Computed values

crystal & space group & case & functional & shortest Ge–Ge distance [Å] \\
\hline
Nb9Pd25Ge2 & Immm & middle pair & r2SCAN meta-GGA & 3.922 \\
Y$_{3}$Ag$_{3}$Al$_{7}$Ge & #2 & dopant pair: middle & r2SCAN meta-GGA & 4.018 \\